Calculated properties

[GFN1-xTB (tight binding)] dhcp Pd: total energy with respect to the face-centered cubic phase = 6.09 meV per atom
[EAM (force field)] hcp Au, relaxed from hcp: total energy with respect to the face-centered cubic phase = 1.05 meV per atom
[SevenNet-l3i5 (machine-learned potential)] Ru (space group Im-3m, no. 229): total energy with respect to the face-centered cubic phase = 68.43 meV per atom
[PBE+SOC] hcp Pt (space group P63/mmc, no. 194) (remark: doubtful: it includes the strain energy of another functional's geometry): total energy with respect to the face-centered cubic phase = 58.30 meV per atom